Simulation summary

| Compound | Symmetry | Case | Functional | Remark | Result |
|---|---|---|---|---|---|
| amorphous multicomponent oxide with In, Ga and Zn cations in a mole ratio of 3:2:1 | - | In atom (bonded to 5 O; 3.97 Å from the defect) at interstitial H (charge -1; as a hydroxyl; nearest metals Ga at 2.4 Å, In at 2.8 Å, In at 3.0 Å, In at 3.2 Å and Ga at 3.2 Å) | DFT (r2SCAN) | not checked against measurements; a learned potential made the glass; it may ionize in a larger cell; metals trap two of the electrons, and in HSE06 such forms are almost never as stable as charge +1; includes a lasting rearrangement of the glass; without the cell's charged background, about 0.2 eV higher per unit of positive charge; with the core hole its sign may differ | initial-state ΔBE(In 1s) vs. the In mean in the defect-free film 0.02 eV; change in the atom's initial-state In 1s binding energy on introducing the defect -0.04 eV |
| β-Si$_{3}$N$_{4}$(0001) surface with 6.0 NH$_{2}$/nm² and 6.0 NH/nm² | - | reaction N-Zr(NEtMe)3* + N2H4 → N-Zr(NEtMe)2(NHNH2)* + HNEtMe (co-reactant's ligand exchange; following N-H* + Zr(NEtMe)4 → N-Zr(NEtMe)3* + HNEtMe; the grafted Zr is bonded to one NH and one NH2 of the surface), 1.50 nm² cell | rev-vdW-DF2//r2SCAN+rVV10 | r2SCAN+rVV10 missed its lab check on barriers | transition-state energy above the adsorbed reactants 1.18 eV; saddle-point energy relative to the reactant asymptote 0.41 eV; transition-state energy relative to the adsorbed products 0.24 eV |
| Ho-doped tetragonal (P42/nmc) HfO$_{2}$ with Ho on 6.25% of cation sites and compensating vacancies on 1.56% of O sites | - | stress-free, one quasi-random Hf30Ho2O63 cell | r2SCAN+rVV10 | not checked against measurements | pseudocubic lattice parameter, shortest axis 5.065 angstrom; intermediate-length cell edge in the pseudocubic setting 5.073 angstrom; pseudocubic long-axis length 5.152 angstrom |
| the gas-phase reaction Cu(iPr-amd)2 → Cu(iPr-amd) + iPr-amd | - | iPr-amd: N,N'-diisopropylacetamidinato | a collision-limit estimate on ωB97M-V//PBE0-D3(BJ) | not checked against measurements | common logarithm of an upper bound on the high-pressure-limit rate constant in s⁻¹ at 400 °C 0.6 |
| adsorbate-free ($\bar{1}$11) face of monoclinic-phase HfO$_{2}$ | - | band of the Si-O stretch of O bonded to two Hf and Si (mixed with the skeletal bend at Si bonded to three C and O; one mode per cell) at the reacting site after the step SiMe3Cl → SiMe3* + Cl*, 1.3 nm² cell | rev-vdW-DF2 | not checked against measurements; the product may have lower forms | infrared intensity per cell for polarization perpendicular to the surface 100 km/mol |
| gallium nitride | - | complex formed by gallium-site indium and gallium-site magnesium (In$_\text{Ga}$–Mg$_\text{Ga}$), charge 0, spin 1/2, about C1 symmetry, nucleus: Ga with 4 N at 1.91 to 1.96 Å, 1.91 Å from the atom with the most spin, the highest in isotropic coupling's size of 3 such | hybrid DFT (HSE06) | may not be the lowest state of this charge; the cell is far too small for this state; sensitive to the k-mesh; the isotropic part lacks core polarization | ⁶⁹Ga principal hyperfine coupling constant (smallest in magnitude) -40.9 MHz; middle principal value of A(⁶⁹Ga) by magnitude -44.1 MHz; ⁶⁹Ga principal hyperfine coupling constant (largest in magnitude) -45.0 MHz |
| Si2N2O | Cmc21 | C on N's site next to C on N's site, charge +2, atom: C with 1 C at 1.42 Å and 3 Si at 1.88 to 1.94 Å, part of the defect | DFT (r2SCAN) | - | net Bader charge on C in the ground state -1.60 e |
| zinc-blende GaP | F-43m | Zn on Ga's site next to a vacancy of P, in its lowest form at each charge | DFT (r2SCAN) | not checked against measurements | relaxation volume in charge state +2 with the Fermi level at the valence band maximum 17.0 Å3; relaxation volume for q = +2, E$_{F}$ at the CBM 10.8 Å3; change in formation energy per unit tensile biaxial strain in the (001) plane for charge state +2 with the Fermi level at the valence band maximum -107 meV/%; lowest slope of formation energy vs. tensile strain among defect orientations, uniaxial stress along [110], charge +2, Fermi level at the valence band maximum -62 meV/%; maximum strain derivative of the defect formation energy over orientations, uniaxial tension along [110], charge state +2, Fermi level at the VBM -43 meV/% |
| amorphous In-Zn mixed oxide with a molar In-to-Zn ratio of 5:1 | - | In atom (bonded to 6 O at 2.17 to 2.33 Å), defect-free, quenched sample 6 | LAK on r2SCAN geometries | such values missed their lab check, which had only other elements; a learned potential made the glass | ¹¹⁵In quadrupolar coupling constant C_Q 178 MHz |
| amorphous In-Ga oxide (In:Ga = 1:5) | - | O atom (bonded to 1 In and 2 Ga; 3.56 Å from the defect) at interstitial H (charge -1; as a hydroxyl; nearest metals Ga at 2.6 Å, In at 2.7 Å, Ga at 2.8 Å, Ga at 2.9 Å and Ga at 3.2 Å) | HSE06 on r2SCAN geometries | such values missed their lab check; a learned potential made the glass; metals trap two of the electrons, and in HSE06 such forms are almost never as stable as charge +1; includes a lasting rearrangement of the glass | C_Q(¹⁷O) -4.16 MHz |
| TiN(111)/o-Hf$_{0.5}$Zr$_{0.5}$O$_{2}$/TiN(111) capacitor with 5.6 excess O atoms/nm² | - | La on Zr's site (2.9 Å into the orthorhombic Hf0.5Zr0.5O2 from the electrode's outer plane that the polarization points away from; nearest its centre are La at 0.0 Å, O at 2.2 Å and O at 2.3 Å) in a stack | PBEsol on r2SCAN geometries | atoms' shifts narrowly missed their lab check; one small model of the interface; the oxide has a head-to-head domain wall | defect-induced O 1s core-level binding-energy shift without final-state effects, for an individual atom 3.0 Å from the defect centre 0.08 eV; defect-induced Ti 2p core-level binding-energy shift without final-state effects, for an individual atom 3.1 Å from the defect centre -0.14 eV; defect-induced O 1s core-level binding-energy shift without final-state effects, for an individual atom 3.2 Å from the defect centre 0.00 eV; mean initial-state Hf 4f core-electron binding energy shift (ΔCEBE) induced by the defect on 2 atoms lying 3.5 Å from its centre -0.17 eV; defect-induced Zr 3d core-level binding-energy shift without final-state effects, for an individual atom 3.6 Å from the defect centre -0.12 eV; mean initial-state O 1s core-electron binding energy shift (ΔCEBE) induced by the defect on 2 atoms lying 3.6 Å from its centre -0.08 eV |
| layered hexagonal (held flat) AlN with Mg on 25% of the cation sites and Zr on 25% of the cation sites, with the dopants confined to every second basal plane | - | stress-free, Al24Mg12Zr12N48 cell | DFT (r2SCAN) | not checked against measurements | unit-cell parameter a 3.503 angstrom; c-axis lattice constant 4.395 angstrom |
| Ga on Hf's site near the interface of amorphous HfO2 on amorphous InGa3Zn2O8 | - | 0.8 Å into the amorphous HfO2 from interface 2, at a site bonded to 6 O | hybrid DFT (HSE06) | one site in one model; involves a charge at which the stack's own anions bond to each other; this method missed its lab check | U_eff = E(q+1) + E(q−1) − 2E(q) at q = 0 -1.05 eV |
| gas-phase dissociative ionization e⁻ + Zr(NMe2)(OH)3 → Zr(NMe2)(OH)2⁺ + OH + 2 e⁻ | - | - | CCSD(T)//ωB97X-D3(BJ) | not checked against measurements | reaction threshold energy from thermochemistry at 0 K 11.26 eV |
| CH2CH2I adsorbed on Ru(0001) precovered with 1.9 (MeCp) per nm² | - | 1.59 nm² cell | RPBE//rev-vdW-DF2 | the same calculation in rev-vdW-DF2 missed its lab check on clean surfaces; an adsorbed state may be short-lived | E$_{form}$ (ref. CH$_{4}$(g), HI(g), H$_{2}$(g)) 2.23 eV |
| gaseous AlCl2(SH) | - | name: dichloro(sulfanyl)aluminium | G0W0@ωB97X-D3(BJ)//ωB97X-D3(BJ) | - | ionisation energy of occupied level 1, counted from the highest, degenerate levels grouped 10.7 eV |
| SiO$_{2}$ on Si$_{0.75}$Ge$_{0.25}$(001) pseudomorphic to Si | - | Si dangling bond (backed by two Si and one Ge, a model of the Pb1 centre) with added Cl near the interface, 1.0 Å into the Si0.75Ge0.25 from interface 1 | HISS | one site in one model; the site was built around H, so may be tight; a lower structure may be missing; its depth differs with its charge; not checked against measurements | passivation reaction energy relative to Cl$_{2}$ molecules, with the Fermi level at Si$_{0.75}$Ge$_{0.25}$ midgap (negative if exothermic) -1.89 eV; passivation energy using HCl, liberating 1/2 H$_{2}$, negative when exothermic, with E$_{F}$ at gap centre of Si$_{0.75}$Ge$_{0.25}$ -0.87 eV |
| a Se vacancy with added O near the interface of amorphous Al2O3 on monolayer WSe2 | - | 1.6 Å into the monolayer WSe2 from interface 1 | HISS | one site in one model; includes a wider rearrangement of the stack; an unsure charge correction; not checked against measurements | binding energy of O relative to a free O atom (positive if bound), charge state -2 before and after binding 6.72 eV; binding energy of O relative to the free atom (positive = bound), Fermi energy at the conduction band edge of monolayer WSe$_{2}$ 6.70 eV |
| gaseous CFCl3 | - | name: trichlorofluoromethane | G0W0@ωB97X-D3(BJ)//ωB97X-D3(BJ) | - | ionisation energy of occupied level 7, counted from the highest, degenerate levels grouped 18.7 eV |
| amorphous multicomponent oxide with In, Ga and Zn cations in a mole ratio of 1:3:2 | - | O atom (bonded to 2 Ga and 2 Zn; 3.79 Å from the defect) at an O vacancy with one H 3.8 Å away (charge -1; as H on metal; the missing O was bonded to 3 Ga; the metals nearest to the vacant site are Ga at 1.4 Å, In at 2.1 Å, Zn at 2.4 Å, Ga at 3.3 Å and Ga at 3.4 Å) | DFT (r2SCAN) | not checked against measurements; a learned potential made the glass; metals trap two of the electrons, and in HSE06 such forms are almost never as stable as charge +1; without the cell's charged background, about 0.2 eV higher per unit of positive charge; with the core hole its sign may differ | initial-state ΔBE(O 1s) vs. the O mean in the defect-free film 0.49 eV; change in the atom's initial-state O 1s binding energy on introducing the defect -0.26 eV |
| Si-site vacancy in the interface region of SiO$_{2}$ on a 4H-SiC(11$\bar{2}$0) substrate | - | 3.8 Å into the 4H-SiC from interface 1, at a site bonded to 4 C | HISS | one site in one model; the same calculation in HSE06 missed its lab check | U_eff = E(q+1) + E(q−1) − 2E(q) at q = -2 0.48 eV; U_eff = E(q+1) + E(q−1) − 2E(q) at q = -3 0.60 eV |
| an extra Rh atom in amorphous silicon oxycarbide with 9% C and no H | - | Fermi level at mid-gap | DD-PBE0 on r2SCAN geometries | not checked against measurements; the glass is a bond-switching model; this method may prefer other sites | minimum-energy charge state q 0.00 e |
| amorphous In-Ga mixed oxide with a molar In-to-Ga ratio of 2:1 | - | O atom (neighbours Ga at 1.92 Å (which has 5 O), In at 2.12 Å (6 O), In at 2.17 Å (5 O)), defect-free, quenched sample 7, 1 eV broadening, energy scale calibrated to ZnO's measured peak | LAK with a full core hole on r2SCAN geometries | not checked against measurements; a learned potential made the glass | oxygen K-edge photoabsorption cross section at peak 1 of 4 0.99 Mb; maximum cross-section σ$_{max}$ of O K-edge absorption peak 2 of 4 0.67 Mb; σ$_{abs}$ at the 3rd of 4 O K-edge peaks 0.81 Mb; absolute height of the 4th of 4 oxygen K-edge XAS peaks 0.39 Mb |
| product-side complex on the gas-phase ligand-exchange pathway from Ga(C$_{2}$H$_{5}$)F$_{2}$ + Zn(C$_{2}$H$_{5}$)$_{2}$ to Ga(C$_{2}$H$_{5}$)$_{2}$F + Zn(C$_{2}$H$_{5}$)F | - | singlet | PW6B95-D3(BJ)//ωB97X-D3(BJ) | not checked against measurements | H − H(separated reactants) at 298 K -164.4 kJ mol⁻¹ |